When orthorhombic Na3Sr2TaO6 [Fddd] is calculated with r²SCAN, the density is 5.26 g/cm³, the energy above the convex hull of competing phases is 19 meV atom⁻¹ and the E_coh per atom is 5.31 eV/atom.
When tetragonal CaYNi2Ga2 [P4mm] is calculated with PBEsol, the density is 5.69 g/cm³, the energy above the convex hull of competing phases is 60 meV atom⁻¹ and the electronic density of states at the Fermi level N(EF) is 0.87 per eV per atom.
We ran r²SCAN+rVV10 on monoclinic Cs2PtTe2S [P2_1/m] and found that its density is 5.85 g/cm³, its energy above the convex hull of competing phases is 11 meV atom⁻¹ and its E_coh per atom is 3.56 eV/atom.
When cubic ZrCu4Cd [F-43m] is calculated with r²SCAN, the density is 8.86 g/cm³, the energy above the convex hull of competing phases is -31 meV atom⁻¹, the E_coh per atom is 3.89 eV/atom and the electronic density of states at the Fermi level N(EF) is 0.15 per eV per atom.